DFT results

| Crystal | Case | Functional | Remark | Ground-state Bader charge of Hf [e] | Bader charge of Hf with the core hole (hole charge included) [e] |
|---|---|---|---|---|---|
| bare monoclinic-phase HfO2 (001) substrate | surface Hf atom (bonded to 6 O, and to Cl of the adsorbate; 1.0 Å below the adsorbate-free surface's top heavy atom) beside reacted MoO2Cl2 (split into ClMoO2 (on Hf and O) and Cl (on Hf)), coverage 0.95 per nm² | r2SCAN on r2SCAN+rVV10 geometries | the surface is metastable, as it has a lower form; other products may be lower | 2.61 | 2.74 |